Simulation summary

MnFe3 (010) surface (No. 65), slab thickness = 6.0 Å by MEAM (force field) => surface energy per unit area 2.14 J m-2
Mg2ZnO3 (No. 164), fluorine replacing oxygen (next to 3 Mg and 3 Zn), +3% equibiaxial strain in (0001) ∥ cubic {111}, replacing 1 in every 12 by PBE => calculated largest energy gap near the Fermi level 2.368 eV, calculated energy gap between occupied and unoccupied states 0.000 eV
trigonal Te (0001) surface, slab thickness = 9.9 Å by LDA => surface energy per unit area 0.55 J m-2
Ba3Sr3Pb2SO (I-42m) by PBE => heat of formation -1.20 eV/atom
chalcopyrite CuGaSe2 (I-42d), neutral Ga vacancy, 32-atom cell by PW91 => calculated largest energy gap near the Fermi level 0.369 eV, calculated energy gap between occupied and unoccupied states 0.000 eV; vs experiment: undoped CuGaSe2 (chalcopyrite, I-42d): band gap = 1.67 eV
MnCoPdNi (110) surface (No. 25), slab thickness = 6.3 Å by BLYP => magnetization M 1.62 μB/atom
Si2C (010) surface (No. 20), slab thickness = 3.7 Å by PBEsol (remark: doubtful) => work function 4.40 eV
Pt2CoNi5 (Immm) by MACE-MPA-0 (machine-learned potential) => G_VRH 96.39 GPa, E_VRH 252.2 GPa, maximum zone-centre vibrational frequency of the computational cell 268.4 1/cm, energy relative to the composition-weighted average of PtNi3 and PtCo3 in their Cmmm forms 8.59 meV atom⁻¹, Poisson's ratio (Hill) 0.308, polycrystalline longitudinal elastic wave velocity v_l 5.282 km/s
Lu2CoAl8 (Cmmm), Ti substituting for Lu, 1 in 6 by PBEsol => unit-cell parameter a 5.819 Å, cell parameter along the b axis 5.827 Å, c lattice constant 10.83 Å, mean distance between the dopant and its 12 nearest neighbours 2.863 Å, change in average atomic volume -1.885 %
FeB-type TiSi (001) surface, slab thickness = 5.0 Å by PBE => surface energy per unit area 2.36 J m-2
GeS, neutral S-on-Ge antisite in a sheet, 32-atom cell by r2SCAN => thickness between the outermost atoms 3.035 Å, average outward breathing displacement of the defect's nearest neighbours 0.219 Å, largest host-atom relaxation distance 0.638 Å
Sn2HfGeSi2N8 (No. 6), neutral nitrogen monovacancy (site 1 of 8), 28-atom simulation cell, with respect to the elemental phases by LDA => defect formation energy 1.59 eV
In3NP2 (No. 156), silicon replacing nitrogen, substitution level 1/4 by PET-MAD-S 1.6 (machine-learned potential) => ΔE_sub 0.25 eV
PtPdSi2 (Pmn21), neutral Si vacancy (site 2 of 2), 32-atom cell by PBE => average outward breathing displacement of the defect's nearest neighbours 0.005 Å, largest host-atom relaxation distance 0.129 Å
SnPtSe4 (No. 12), two-dimensional structure, 2-layer slab by PBEsol => ionisation energy 5.35 eV
ordered K0.4Na0.6Br (No. 139), cesium replacing potassium, substitution level 1/10 by PBEsol => calculated largest energy gap near the Fermi level 3.958 eV, calculated energy gap between occupied and unoccupied states 3.958 eV
InGa2SbAs2 (11-20) surface (No. 156), slab thickness = 4.3 Å by r2SCAN => ionisation energy 5.32 eV
hcp Al (11-20) surface (No. 194), slab thickness = 9.9 Å by PBE => density of states within about 0.2 eV of the Fermi energy 0.504 states/eV per atom
Si2GeC (Cm), (010) surface, 5.2 Å film by optB88-vdW (remark: doubtful: it includes the strain energy of another functional's geometry) => surface energy per unit area 0.98 J m-2
RbCeOSe (No. 25), arsenic replacing selenium, 25% As-doped, at a (001) biaxial strain of +1.2% (ordered structure's axes) by PBEsol (remark: doubtful) => density of states within about 0.4 eV of the Fermi energy 1.157 states/eV per atom, spin polarization around the Fermi energy 81.54 %
ordered Rb0.5Na0.5LiO (100) surface (No. 31), slab thickness = 3.4 Å by PBE => calculated bandgap energy 1.49 eV
Ti2Pd3 (001) surface (No. 63), slab thickness = 4.6 Å by r2SCAN => work function 4.37 eV
Ga4GeS8 (No. 12) by PBE => unit-cell parameter a 17.98 Å, cell parameter along the b axis 3.583 Å, c lattice constant 12.87 Å
ordered Ge0.5Si0.5O2 (No. 65), boron replacing silicon, substitution level 1/4 by PBE (remark: doubtful: the moment doesn't fit the electron count, so bands are partly filled on this k-mesh) => net spin magnetisation per cell 0.648 μB, largest atomic spin magnetic moment 0.161 μB
WTiO4 (No. 51) by r2SCAN (remark: doubtful: it includes the strain energy of another functional's geometry) => heat of formation -2.57 eV/atom
ordered In0.5Al0.5N (No. 31), oxygen replacing nitrogen (next to 3 Al and 1 In), with 12.5% oxygen by r2SCAN => unit-cell parameter a 3.283 Å, cell parameter along the b axis 5.956 Å, c lattice constant 5.285 Å, mean distance between the dopant and its 4 nearest neighbours 2.076 Å, change in average atomic volume 1.314 %
ScBAs2 (Cm), neutral O interstitial, 36-atom cell, from the pure elements by PBEsol (remark: doubtful: it includes the strain energy of another functional's geometry) => defect formation energy -3.09 eV
NbSnPtSe2S4, two-dimensional structure by SCAN (remark: doubtful) => density of states within about 0.4 eV of the Fermi energy 0.354 states/eV per atom
tetragonal spinel Mn3O4, sulfur replacing oxygen, substitution level 1/16 by PBE (remark: not the ground state) => net spin magnetisation per cell 51.92 μB, largest atomic spin magnetic moment 3.929 μB
ordered Sn0.5Ge0.25Si0.25 (No. 156), neutral tin monovacancy (next to 1 Ge and 3 Sn), 32-atom simulation cell, with respect to the elemental phases by TPSS (remark: doubtful: it includes the strain energy of another functional's geometry) => defect formation energy 0.37 eV
ordered In0.2Ga0.4Al0.4Sb (11-20) surface (No. 160), slab thickness = 8.9 Å by PBE+D4 => ionisation energy 4.69 eV
MgTiO3, (0001) slab, ca. 9 Å thick by HSE03 => calculated bandgap energy 5.00 eV